Calculated properties

the gas-phase abstraction Si(CH3)4 + Br → Si(CH2)(CH3)3 + HBr
functional: ωB97X-D3(BJ)
Br–H internuclear separation for the new bond in the second-listed product: 1.42 Å
Mayer bond order (MBO) of the newly formed Br–H bond in the second product: 0.99
Hirshfeld charge of the bromine atom in the second product: -0.10 e

Ti at the Σ7 (111) twist grain boundary in fcc Cu, 0.86 solute atoms per nm²
functional: RPBE
remark: the same calculation in r2SCAN missed its lab check
ΔE_seg of the lowest-energy segregation site vs. the most stable bulk Cu site (negative = favourable): -0.17 eV

a-InGaZnO (In:Ga:Zn = 3:2:1), In atom (bonded to 5 O; 3.59 Å from the defect) at interstitial H (charge +1; as a hydroxyl; nearest metals Zn at 2.4 Å, Ga at 2.5 Å, Zn at 2.5 Å, In at 2.9 Å and In at 3.1 Å)
functional: r2SCAN meta-GGA
remark: such values missed their lab check, which had only other elements; a learned potential made the glass
indium-115 quadrupolar coupling C_Q: 283 MHz
asymmetry parameter of the nuclear quadrupole interaction: 0.55

hydroxylated monoclinic ZrO2(-111), with 4.5 bridging OH per nm², band of the Hf-O stretch of O bonded to Hf and three Zr (mixed with the Zr-O stretch of O bonded to Hf and three Zr; Hf-O stretch of OH bonded to Hf and two Zr; one mode per cell) at the reacting site after the step O-HfCl3* + H2O → O-HfCl2(OH)* + HCl (earlier: HfCl4 binds at O-H and loses Cl as HCl), 1.3 nm² cell
functional: DFT (PBEsol)
remark: such values missed their lab check in r2SCAN+rVV10; the product may have lower forms; less sure, as it couples to atoms that were held
band position (harmonic approximation): 487 cm^-1

Au(111) slab, initially bare, with F surface coverage of 1.1 atoms per square nanometre, reaction 1/2 F2(g) → F(surface), surface area of 0.87 nm² per cell
functional: rev-vdW-DF2//r2SCAN+rVV10
remark: r2SCAN+rVV10 missed its lab check
mean ΔE_rxn from zero up to this coverage: -1.75 eV

CuAl2 (I4/mcm), dissolved Y, element-rich limits at μi = μi(pure element) or where a vacancy formation energy reaches zero, other compounds neglected
functional: PBEsol on r2SCAN geometries
remark: the same calculation in r2SCAN missed its lab check; this route is in doubt
equilibrium activation energy for diffusion by the Al vacancy mechanism, relative to its most stable site (Cu-rich limit): 1.78 eV
equilibrium activation energy Q for diffusion via Al vacancies in the Al-rich limit, measured from its lowest-energy site: 2.04 eV

the reaction Si2Cl6* → SiCl2SiCl3* + Cl* on Si-terminated tetragonal MoSi2(112) precovered with 8.1 CO per nm², 1.24 nm² cell
functional: RPBE//rev-vdW-DF2
remark: the layer has a lower arrangement that the search missed; the surface itself rearranges; the layer rearranges into a lower form than its reference; may include a further rebuilding of the surface; only an estimate, as no saddle converged; the clean surface's value is doubtful; it binds differently on the clean surface
coverage-induced shift of the transition-state energy from its clean-surface value, both relative to the gas phase: 0.72 eV

reaction Ni(CH2CHCH2)(Cp)* → Ni(Cp)* + CH2CHCH2* on Ni-terminated δ-Ni2Si(100) (axes b < a < c) precovered with 1.9 CH2CHCH2 per nm², in-plane cell area 1.05 nm²
functional: harmonic transition-state theory on rev-vdW-DF2
remark: this method missed its lab check on clean surfaces' barriers; the layer rearranges into a higher form than its reference, and a lower one may exist; an adsorbate's ring lies on the surface, and has nearly left its metal; no saddle was found on the path; may be too fast, as any rise to the separated fragments isn't counted
log₁₀ of the forward rate constant kf (s⁻¹) at 200 °C: 7.8
log₁₀ of the forward rate constant kf (s⁻¹) at 300 °C: 9.0
log₁₀ of the forward rate constant kf (s⁻¹) at 400 °C: 9.9

amorphous In-Zn oxide (In:Zn = 1:1), In atom (neighbours O at 2.09, 2.10, 2.15, 2.15 and 2.20 Å; nearest metal Zn at 2.99 Å; 2.35 Å from the defect) at an O vacancy (charge +2; the missing O was bonded to 4 In; nearest metals In at 2.2 Å, In at 2.3 Å, In at 2.4 Å, In at 2.8 Å and Zn at 3.2 Å)
functional: r2SCAN meta-GGA
remark: such values missed their lab check, which had only other elements; a learned potential made the glass
indium-115 quadrupolar coupling C_Q: 337 MHz
asymmetry parameter of the nuclear quadrupole interaction: 0.01

NH2/NH-terminated β-Si3N4(0001) (6.0 NH2 nm⁻², 6.0 NH nm⁻²), band of the Si-Cl stretch of Cl bonded to Si (one mode per cell) at the reacting site after the step N-H* + SiMe3Cl → N-SiMe2Cl* + CH4, in-plane cell area of 1.5 nm²
functional: DFT (PBEsol)
remark: not checked against measurements; the product may have lower forms; less sure, as it couples to atoms that were held; rough, from few k-points
sum of the two in-plane components of the infrared intensity per cell: 88 km/mol

reactant complex (RC) for RuF5 + CH3CH(CH3)OH → Ru(CH3CH(CH3)O)F4 + HF (protolysis, gas phase), multiplicity = 4
functional: ωB97X-D3(BJ)
ΔS with respect to the free reactants at 298 K and 1 bar: -175.7 J/(mol K)
overall charge on the first reactant's atoms by Hirshfeld (stockholder) partitioning: -0.29 e
integrated spin density on the atoms of reactant 1: 2.98

the reaction Rh(C2H4)2(acac)* → Rh(C2H4)(acac)* + C2H4* on Rh(111) precovered with 5.1 C2H5 per nm², 1.57 nm² cell, acac: acetylacetonate
functional: harmonic transition-state theory on optB88-vdW//rev-vdW-DF2
remark: the same calculation in rev-vdW-DF2 missed its lab check on clean surfaces' barriers; the barrier may be too high, as the path starts above the reactants' lowest state; no saddle, and the path may rise further; may be too fast, as any rise to the separated fragments isn't counted
log₁₀ of the forward rate constant kf (s⁻¹) at 200 °C: -3.1
log₁₀ of the forward rate constant kf (s⁻¹) at 300 °C: -0.4
log₁₀ of the forward rate constant kf (s⁻¹) at 400 °C: 1.5
base-10 logarithm of the reaction probability per incident gas molecule at 300 °C, if not blocked by the layer: -10.2

surface reaction NH3(ads) → NH2(ads) + H(ads) on Cp-covered Mo(321) (2.4 Cp nm⁻²), in-plane cell area 1.67 nm²
functional: harmonic transition-state theory on optB88-vdW//rev-vdW-DF2
remark: the same calculation in rev-vdW-DF2 missed its lab check on clean surfaces' barriers; the layer has a lower arrangement that the search missed; any barrier to entering the layer is left out
base-10 logarithm of the reaction probability per incident gas molecule at 300 °C, if not blocked by the layer: -2.8

reaction Ru(Me-amd)2(CO)2* → Ru(Me-amd)2(CO)* + CO* on Ru(10-15) precovered with 1.8 Me-amd per nm², 1.69 nm² cell, Me-amd: N,N'-dimethylacetamidinate
functional: rev-vdW-DF2
remark: this method missed its lab check on clean surfaces' barriers
intrinsic activation energy of the surface step, from the adsorbed reactant: 0.48 eV

a-InGaZnO (In:Ga:Zn = 10:1:1), O atom (bonded to 3 In and 1 Zn; 3.45 Å from the defect) at an O vacancy holding two H (charge +2; as one H on metal and a hydroxyl; the missing O was bonded to 2 In and 1 Ga; nearest metals Ga at 1.8 Å, In at 2.0 Å, In at 2.3 Å, In at 3.2 Å and In at 3.5 Å)
functional: r2SCAN meta-GGA
remark: such values missed their lab check; a learned potential made the glass; the sign means little, as η is near 1
¹⁷O quadrupolar coupling constant C_Q: 2.33 MHz
asymmetry parameter of the nuclear quadrupole interaction: 0.91

IrSi (Pnma), dissolved In, element-rich limits at μi = μi(pure element) or where a vacancy formation energy reaches zero, other compounds neglected
functional: r2SCAN meta-GGA
remark: this method missed its lab check; this route is in doubt
equilibrium activation energy for diffusion by the Si vacancy mechanism, relative to its most stable site (Ir-rich limit): 3.10 eV
equilibrium activation energy Q for diffusion via Si vacancies in the Si-rich limit, measured from its lowest-energy site: 6.11 eV

hydroxylated anatase TiO2(001) with 4.7×10¹⁴ cm⁻² terminal OH groups, reaction O-Ti(OiPr)3* → O-TiH(OiPr)2* + Me2C=O (β-hydride elimination; following O-H* + Ti(OiPr)4 → O-Ti(OiPr)3* + iPrOH; the grafted Ti is bonded to one O and one OH of the surface), A = 1.28 nm² per surface cell
functional: HSE06-D3(BJ)//r2SCAN+rVV10
remark: not checked against measurements
reaction energy including product desorption: 2.63 eV
reaction energy to the separated products at the best site found: 2.17 eV
reaction energy, final state = products on the surface before desorption: 2.02 eV
energy needed to release the adsorbed product into the gas phase: 0.61 eV

amorphous In-Ga-Zn oxide (In:Ga:Zn = 1:4:1), Zn atom (bonded to 4 O; 3.86 Å from the defect) at an O vacancy (charge +2; the missing O was bonded to 2 Ga and 1 Zn; nearest metals Zn at 2.0 Å, Ga at 2.3 Å, Ga at 2.6 Å, In at 3.0 Å and Ga at 3.7 Å)
functional: r2SCAN meta-GGA
remark: not checked against measurements; a learned potential made the glass; includes a lasting rearrangement of the glass; without the cell's charged background, about 0.2 eV higher per unit of positive charge; with the core hole its sign may differ
ΔEB(Zn 1s, initial state) with respect to the pristine-film Zn average: -0.43 eV
Zn 1s binding energy shift in the initial-state approximation, relative to the same atom without the defect: -0.12 eV

a single Si adatom on Ir(110)
functional: DFT (PBEsol)
energy change on exchange with a surface atom: 0.771 eV

layered hexagonal (held flat) ZnO with La on 8.33% of the cation sites and compensating vacancies on 4.17% of the cation sites, stress-free, one quasi-random Zn42La4O48 cell
functional: DFT-LDA
remark: not checked against measurements
lattice constant a: 3.402 Å
cell parameter c: 4.538 Å

monoclinic HfO2, pair made of a Mg dopant on a Hf site and a S dopant on an O site, charge state +1, total spin 1/2, O site with CN = 3 (avg. O–Hf 2.08 Å), point group ≈ C1
functional: PBEsol on HSE06 geometries
remark: this charge is never the stable one
net unpaired spin on all hafnium atoms combined: 0.04 electrons
net unpaired spin on all magnesium atoms combined: 0.00 electrons
net unpaired spin on all oxygen atoms combined: 0.43 electrons
net unpaired spin on all sulfur atoms combined: 0.53 electrons

bare GaAs(110), C atom (in C2H6Al; bonded to 3 H and Al; C-Al 1.97 Å) of the adsorbed product of the step AlMe3 → AlMe2* + Me*, coverage 0.74 per nm²
functional: r2SCAN+rVV10
remark: the product may have lower forms
length of the shortest carbon–hydrogen bond: 1.09 Å
largest bonded C–H distance: 1.10 Å
height relative to the topmost heavy atom of the surface before adsorption: 1.7 Å

amorphous Ga-Zn mixed oxide with a molar Ga-to-Zn ratio of 2:1, O atom (bonded to 3 Ga at 1.84 to 1.93 Å) (the higher in coupling of 2 such), pristine, quenched model 5
functional: LAK on r2SCAN geometries
remark: such values missed their lab check; a learned potential made the glass
¹⁷O quadrupolar coupling constant C_Q: 5.47 MHz

second intermediate in the aqueous cleavage of the Si-C bond of SiF3-CH2Cl (a cluster model of a low-k film, as made or after a plasma) by F⁻, 3 further explicit waters, etchant at 1 mol/L, associative path; at this point: adduct
functional: B3LYP-D4/C-PCM
Si–C distance to the leaving group: 1.946 Å
new Si–O bond length: 1.941 Å
∠(new bond, bond to LG): 93 deg

(0001) surface of fluorinated α-Al2O3, 10.2 F atoms/nm², top Al atom (originally bonded to 3 F and 3 O) carrying 1 dmae (the surface has 1 F fewer; dmae = 2-dimethylaminoethoxide), after surface restructuring, in a cell of 1.37 nm²
functional: r2SCAN+rVV10
remark: the surface has many rebuilt forms, and lower ones may exist
Bader charge of the Al atom: 2.61 e
Σq_Bader over the ligands: -0.78 e
Al atom outward displacement: 0.01 Å
shortest Al–surface bond length: 1.75 Å
number of surface bonds retained by the Al atom: 5

Ta(CO)3* → Ta(CO)2* + CO* on TaN(10-11) (ε phase, N-term.)
functional: harmonic transition-state theory on rev-vdW-DF2
remark: this method missed its lab check on barriers
log₁₀ of the forward rate constant kf (s⁻¹) at 200 °C: 8.7
log₁₀ of the forward rate constant kf (s⁻¹) at 300 °C: 9.3
log₁₀ of the forward rate constant kf (s⁻¹) at 400 °C: 9.8
log10 kb (s⁻¹ per site, unit coverages) at 300 °C: 9.7

amorphous SiO2 with 4.1 OH/nm², band of the bend of OH bonded to Hf and Si (mixed with the Si-O stretch of O bonded to Hf and Si; the higher in wavenumber of 2 such; one mode per cell) at the reacting site after the step (O)2HfCl2* + H2O → (O)2HfCl(OH)* + HCl (earlier: HfCl4 binds at O-H and loses Cl as HCl, then the grafted group loses Cl as HCl to another O-H), in-plane cell area of 1.5 nm²
functional: HSE06-D3(BJ)
remark: not checked against measurements; one small patch, and a learned potential made the glass; the product may have lower forms
infrared intensity I⊥ (per cell, field perpendicular to the surface plane): 12 km/mol

crystalline InAlP2 (P-4m2) with 3.4×10²⁰ cm⁻³ of Sn impurities at 3.12% In-site occupancy, atomically ordered alloy, neutral dopants on a regular lattice, r2SCAN cell of the dopant-free crystal, SOC off
functional: r2SCAN meta-GGA
remark: not checked against measurements; its carriers are neither clearly free nor bound
VBM shift upon doping, with host-core alignment: -0.016 eV
VBM spectral weight: 99 %
fraction of the valence band edge state on tin: 0.2 %
host-core-aligned shift of the conduction band minimum (CBM) with doping: -0.039 eV
remaining spectral weight at the bottom of the conduction band: 98 %
fraction of the conduction band edge state on tin: 4.1 %

a-InGaZnO4 obtained at a quenching rate of 270 K ps⁻¹, O atom (neighbours Zn at 1.92 Å (which has 4 O), Zn at 2.08 Å (4 O), In at 2.16 Å (5 O), In at 2.28 Å (5 O); 3.24 Å from the defect) at an O vacancy (charge +2; the missing O was bonded to 1 In, 1 Ga and 1 Zn; nearest metals In at 2.6 Å, Zn at 2.7 Å, Zn at 2.8 Å, Ga at 2.9 Å and In at 3.1 Å), convolved with a 1 eV broadening function, energies calibrated on the observed peak of ZnO
functional: r2SCAN with half a core hole
remark: not checked against measurements; a learned potential made the glass; includes a lasting rearrangement of the glass
O K-edge σ_abs at peak 1 of 4: 1.04 Mb
X-ray absorption cross-section σ at the 2nd of 4 O K-edge peaks: 1.02 Mb
O K-edge absorption cross section at the 3rd of 4 peaks: 0.57 Mb
peak absorption cross section σ_peak at the oxygen K edge (4th peak out of 4): 0.46 Mb

Co(CO)3(NO)(ads) → Co(CO)2(NO)(ads) + CO(ads) on CoAl(110) (Al/Co termination, Al precoverage 14.3 nm⁻²), in-plane cell area 0.91 nm²
functional: harmonic transition-state theory on r2SCAN+rVV10//rev-vdW-DF2
remark: the same calculation in rev-vdW-DF2 missed its lab check on clean surfaces' barriers; the surface itself rearranges; only an estimate, as no saddle converged; the slab's lower magnetic state isn't used; may be too fast, as any rise to the separated fragments isn't counted
reactive sticking coefficient at 300 °C (log10): 0.0

a-InGaZnO (In:Ga:Zn = 2:3:1), O atom (neighbours In at 2.09 Å (which has 5 O), In at 2.09 Å (5 O), Ga at 2.09 Å (6 O)), pristine structure from quench run 4, 1 eV line broadening, absolute energy scale set by the measured peak of ZnO
functional: r2SCAN with a full core hole
remark: such values missed their lab check; a learned potential made the glass
photon energy of the 5th of 5 absorption maxima at the oxygen K edge: 545.5 eV

a-InGaZnO (In:Ga:Zn = 3:1:1), In atom (bonded to 5 O; 2.76 Å from the defect) at an O vacancy holding one H (charge +1; as H on metal; the missing O was bonded to 1 In and 2 Ga; nearest metals Ga at 1.9 Å, Ga at 2.2 Å, In at 2.8 Å, In at 3.4 Å and In at 3.5 Å)
functional: HSE06 on r2SCAN geometries
remark: such values missed their lab check, which had only other elements; a learned potential made the glass
indium-115 quadrupolar coupling C_Q: 303 MHz